We ran DFT-r2SCAN on Au3Rb2Tl (Pmma) (r2SCAN structure, axes a < b < c) and found that its resistivity–mean free path product for transport along a, constant-λ approximation is 66.8 ×10⁻¹⁶ Ω m², its resistivity–mean free path product for transport along b, constant-λ approximation is 138 ×10⁻¹⁶ Ω m², its c-axis ρ₀λ figure of merit in the constant-mean-free-path approximation is 130 ×10⁻¹⁶ Ω m² and its ρ·λ (constant-MFP model, with ρ taken as 3/Tr σ) is 100 ×10⁻¹⁶ Ω m².